| Crystal | Case | Method | Remark | Result |
|---|---|---|---|---|
| O interstitial near the SiO2/4H-SiC(1-100) interface | depth 5.5 Å in 4H-SiC (interface 2), coordination 1C+1Si for q = 0, 4Si for q = -2 | HSE06 hybrid DFT | one site in one model | net magnetic moment (spin only) in charge state -1 1 μ_B; length of the shortest bond formed by the O atom, with C, charge state -1 1.396 Å; partial charge of the oxygen atom from intrinsic atomic orbitals, charge state -1 -0.69 e; largest atomic Hirshfeld spin population, on Si, charge state -1 0.16 μ_B |
| N on O's site near the interface of Al2O3 on Al0.25Ga0.75N(0001) | 4.5 Å into the amorphous Al2O3 from interface 2, the N face, (000-1), of Al0.25Ga0.75N against Al2O3, at a site bonded to 3 Al | HSE06 hybrid DFT | one site in one model | net magnetic moment (spin only) in charge state 0 1 μ_B; length of the shortest bond formed by the N atom, with Al, charge state 0 1.866 Å; partial charge of the nitrogen atom from intrinsic atomic orbitals, charge state 0 -0.74 e; largest atomic Hirshfeld spin population, on N, charge state 0 0.76 μ_B |
| O vacancy with 2 N in place of 2 O beside it near the interface of Al2SiO5 on GaN(0001) | GaN(0001)/a-Al2SiO5, Ga face, interface 1, distance 0.8 Å into a-Al2SiO5 | HSE06 hybrid DFT | one site in one model; its depth differs with its charge | net magnetic moment (spin only) in charge state 0 0.00 μ_B |
| adjacent Co-on-Mo and O-on-S substitution pair in suspended monolayer 2H-MoS2 | - | HSE06 hybrid DFT | the spin is unsure; such sites, shapes and spins missed their lab check | total spin magnetization for charge state +1 0.0 μ_B |
| silicon vacancy near the interface of SiO2 with the (001) surface of relaxed Si0.5Ge0.5 | 0.8 Å into the Si0.5Ge0.5 from interface 2, at a site bonded to 1 Ge + 2 O + 1 Si | HSE06 hybrid DFT | one site in one model | net magnetic moment (spin only) in charge state 0 0.00 μ_B; shortest O-Si distance across the vacancy in charge state 0 1.69 Å |
| Pt adatom on a freestanding 1T-phase HfSe2 monolayer | - | HSE06 hybrid DFT | such sites, shapes and spins missed their lab check | total spin magnetization for charge state -1 1 μ_B; d_NN(Pt–Se), q = -1 2.46 Å; height of the Pt atom above the outermost atomic plane (q = -1) 0.29 Å; net atomic charge of Pt from Bader analysis, charge state -1 -0.58 e; total spin magnetization for charge state -2 0.0 μ_B; d_NN(Pt–Se), q = -2 2.49 Å |
| N substituting for O, with H added, near the a-SiO2/a-InGaZnO4 interface | in the amorphous InGaZnO4, 1.1 Å away from interface 2 | HSE06 hybrid DFT | one site in one model; the passivant doesn't stay bonded at the defect | net magnetic moment (spin only) in charge state +2 0.00 μ_B |
| N-vacancy defect near the interface between Si3N4 and GaN(1-100) | depth in GaN = 0.5 Å relative to interface 2, first-shell neighbours 3×Ga, 1×Si | HSE06 hybrid DFT | one site in one model | net magnetic moment (spin only) in charge state +3 0.00 μ_B; shortest Ga–Ga internuclear distance across the vacancy with defect charge q = +3 3.52 Å |
| near-interface O interstitial in the m-ZrO2(001)/a-SiO2 stack | 3.6 Å into the monoclinic ZrO2 from interface 1, bonded to 1 O + 3 Zr at charge +2, bonded to 3 Zr at charge -2 | HSE06 hybrid DFT | one site in one model; the defect moves or rebonds away from this site; its depth differs with its charge | net magnetic moment (spin only) in charge state -2 0.00 μ_B; length of the shortest bond formed by the O atom, with Zr, charge state -2 2.065 Å; partial charge of the oxygen atom from intrinsic atomic orbitals, charge state -2 -0.80 e |
| In vacancy near the interface of Al2O3 on cation-terminated In0.5Ga0.5As(001) | 9.3 Å into the In0.5Ga0.5As from interface 2, the lower cation-terminated (001) face of In0.5Ga0.5As against Al2O3, at a site bonded to 4 As | HSE06 hybrid DFT | one site in one model; the defect moves or rebonds away from this site | net magnetic moment (spin only) in charge state +1 0.00 μ_B; shortest As–As internuclear distance across the vacancy with defect charge q = +1 2.47 Å |
| an O vacancy with added NH near the interface of amorphous HfO2 on amorphous In2O3 | 2.0 Å into the amorphous HfO2 from interface 1 | HSE06 hybrid DFT | one site in one model; the passivant doesn't stay bonded at the defect; the defect moves or rebonds away from this site | net magnetic moment (spin only) in charge state +6 0.00 μ_B |
| O-vacancy defect near the HfO2(100) (orthorhombic)/SiO2 (amorphous) interface | 0.7 Å inside o-HfO2 from interface #1, site with 2 Hf neighbours | HSE06 hybrid DFT | one site in one model | net magnetic moment (spin only) in charge state 0 0.00 μ_B; shortest Hf–Hf internuclear distance across the vacancy with defect charge q = 0 3.30 Å |
| interstitial oxygen near the interface between Si2N2O and Si(001) | on the a-Si2N2O side, 2.6 Å from interface 2, bonds to Si: 3 at charge 0, 3 at charge -2 | HSE06 hybrid DFT | one site in one model | net magnetic moment (spin only) in charge state 0 0.00 μ_B; length of the shortest bond formed by the O atom, with Si, charge state 0 1.652 Å; partial charge of the oxygen atom from intrinsic atomic orbitals, charge state 0 -0.91 e |
| extra O atom at an interstitial site near the amorphous ZrO2/amorphous Al2O3 interface | distance to interface 2 = 5.1 Å, in a-Al2O3, CN(O) = 2 at q = +2, CN(Al) = 3 at q = -2 | HSE06 hybrid DFT | one site in one model; its depth differs with its charge | net magnetic moment (spin only) in charge state +1 1 μ_B; d_min of the O atom (bond to O, q = +1) 1.303 Å; partial charge of the oxygen atom from intrinsic atomic orbitals, charge state +1 -0.17 e; largest atomic Hirshfeld spin population, on O, charge state +1 0.45 μ_B |
| O vacancy with 2 H atoms added near the interface between amorphous SiO2 and β-Ga2O3(-201) | 1.0 Å from interface 1 on the β-Ga2O3 side | HSE06 hybrid DFT | one site in one model; its depth differs with its charge | net magnetic moment (spin only) in charge state +2 0.00 μ_B |
| Pt on Si's site near the interface of pseudomorphic Si0.75Ge0.25 on Si(001) | d = 2.1 Å from interface 1 into Si0.75Ge0.25, NN: 4 Si | HSE06 hybrid DFT | one site in one model | net magnetic moment (spin only) in charge state -1 1 μ_B; length of the shortest bond formed by the Pt atom, with Si, charge state -1 2.320 Å; partial charge of the platinum atom from intrinsic atomic orbitals, charge state -1 0.26 e; largest atomic Hirshfeld spin population, on Pt, charge state -1 0.23 μ_B |
| interstitial hydrogen near the interface between GeO2 and Ge(001) | on the a-GeO2 side, 5.0 Å from interface 1, bonds to O: 1 at charge +1, 1 at charge -1 | HSE06 hybrid DFT | one site in one model; the H stays a proton, with its electrons on the stack's own atoms | net magnetic moment (spin only) in charge state 0 1 μ_B; length of the shortest bond formed by the H atom, with O, charge state 0 0.965 Å; partial charge of the hydrogen atom from intrinsic atomic orbitals, charge state 0 0.41 e; largest atomic Hirshfeld spin population, on Ge, charge state 0 0.54 μ_B |
| As-vacancy defect near the interface between HfO2 and GaAs(110) | site 0.9 Å inside GaAs from interface 1, where the upper (110) face of GaAs meets HfO2, with 3 Ga and 1 Hf nearest neighbours | HSE06 hybrid DFT | one site in one model | net magnetic moment (spin only) in charge state -1 0.00 μ_B; shortest Ga–Ga internuclear distance across the vacancy with defect charge q = -1 2.59 Å |
| Ga on Si's site near the interface of SiO2 on Si(001) (model 3) | within a-SiO2, 1.6 Å beyond interface 2, first shell of 4 O | HSE06 hybrid DFT | one site in one model | net magnetic moment (spin only) in charge state -1 0.00 μ_B; length of the shortest bond formed by the Ga atom, with O, charge state -1 1.796 Å; partial charge of the gallium atom from intrinsic atomic orbitals, charge state -1 1.21 e |
| O monovacancy near the interface of ZnO(11-20) capped with amorphous Al2O3 | distance to interface 1 = 0.5 Å, in a-Al2O3, nearest neighbors 2 × Al, 1 × Zn | HSE06 hybrid DFT | one site in one model | net magnetic moment (spin only) in charge state +2 0.00 μ_B; shortest Al-Zn distance across the vacancy in charge state +2 3.23 Å |
| 2 added H at a regular Si-Si bond near the Si4O5N2/Si(001) interface | in the amorphous Si4O5N2, 0.1 Å away from interface 2 | HSE06 hybrid DFT | one site in one model; the passivant doesn't stay bonded at the defect; the defect moves or rebonds away from this site | net magnetic moment (spin only) in charge state +1 1 μ_B; largest atomic Hirshfeld spin population, on Si, charge state +1 0.38 μ_B |
| interstitial Ag near the interface of amorphous HfO2 on amorphous InGaZn4O7 | 3.7 Å into the amorphous InGaZn4O7 from interface 2, bonded to 4 O at charge +5, bonded to 3 O + 3 Zn at charge +1 | HSE06 hybrid DFT | one site in one model | net magnetic moment (spin only) in charge state +1 0.00 μ_B; length of the shortest bond formed by the Ag atom, with O, charge state +1 2.272 Å; partial charge of the silver atom from intrinsic atomic orbitals, charge state +1 0.64 e |
| Ga dangling bond (backed by three N) with Ge in place of the Ga near the interface of HfO2 on GaN(0001) | distance from interface 1 0.7 Å, within GaN, (0001) Ga-face in contact with HfO2 | HSE06 hybrid DFT | one site in one model | net magnetic moment (spin only) in charge state +2 0.00 μ_B; length of the shortest bond formed by the Ge atom, with N, charge state +2 1.804 Å; partial charge of the germanium atom from intrinsic atomic orbitals, charge state +2 1.34 e |
| one Br atom on suspended single-layer hexagonal BN containing a one-ring (six-atom) vacancy with 6 edge atoms each passivated by a single H | at the transition state for permeation | RPBE-D3(0) on r2SCAN+rVV10 geometries | - | net spin moment 1 μ_B |
| extra C atom at an interstitial site near the amorphous Al2O3/amorphous InGaZn4O7 interface | 5.7 Å into the amorphous InGaZn4O7 from interface 2, bonded to 3 O at charge +4, bonded to 1 In + 2 O at charge +2 | HSE06 hybrid DFT | one site in one model; its depth differs with its charge | net magnetic moment (spin only) in charge state +4 0.00 μ_B; length of the shortest bond formed by the C atom, with O, charge state +4 1.260 Å; partial charge of the carbon atom from intrinsic atomic orbitals, charge state +4 0.70 e |
| one P atom on free-standing monolayer 1H-MoS2 with O in place of one S of the upper face | landed via the lower side | RPBE-D3(0) on r2SCAN+rVV10 geometries | - | net spin moment 1 μ_B |